| formula | system | theory | result |
|---|---|---|---|
| Co(C₃H₂O₄)₂(H₂O)₂²⁻ ion in water solution | octahedral, quartet, ligand bound by 4 carboxyl O; ligand, in any protonation state: malonate | B3LYP-D4/C-PCM with no outer waters | shortest distance from Co to a coordinated carboxyl O atom 2.069 Å; d_max(Co–O_carboxyl) 2.079 Å; Co–O(H2O) bond length 2.207 Å |
| [Co(C₂H₃O₂)₂(H₂O)₄]⁰(aq) | octahedral, quartet, ligand bound by 2 carboxyl O; ligand, in any protonation state: acetate | B3LYP-D4/C-PCM with no outer waters | shortest distance from Co to a coordinated carboxyl O atom 2.061 Å; d_max(Co–O_carboxyl) 2.082 Å; shortest Co–O(water) distance 2.135 Å; longest Co–O(aqua) distance 2.178 Å |